First-principles data

At the r²SCAN level, Tb3Ir3Ga8 (space group Immm) shows an electron occupation of the 4p subshell per gallium atom of 2.2 and a gallium 4p band centre (filled states only, Fermi level at zero) of -3.49 eV.